Crystal	Symmetry	Functional	Calculated band-gap energy [eV]	experiment
monoclinic tin tungstate	P2/c, no. 13	hybrid DFT (HSE06)	3.1	SnWO4 (β, cubic, P213): band gap 2.6 eV
triclinic NbLi₅Si₂O₉	P1, no. 1	G0W0 with spin-orbit coupling	7.5	-
orthorhombic AlGaI₂Br₂	Fmm2, no. 42	hybrid DFT (HSE06)	4.2	-
rhombohedral cesium hexafluorotantalate	R3̄, no. 148	hybrid DFT (HSE06)	8.7	-
rhombohedral KBi₂InO₆ (potassium bismuth indium oxide)	R3, no. 146	DFT (r2SCAN)	1.2	-
rhombohedral cesium lead fluoride	-	DD-r²SCANH with spin-orbit coupling	5.5	-
zinc-blende aluminum phosphide	-	GW (G0W0 from r²SCAN)	2.7	band gap 2.45 eV (300 K, indirect)
hexagonal YHPo	P6̄m2, no. 187	hybrid DFT (HSE06)	2.0	-
Cs8Hf4AsF21	P3m1	PBE0	3.7	-
BiScS3	Pnma	hybrid DFT (HSE06)	2.4	-
orthorhombic iodine	Cmcm, no. 63	r²SCAN+rVV10	1.2	I (Cmce): band gap 1.3 eV
orthorhombic AlLiSiS₄	P222, no. 16	evGW0	5.4	-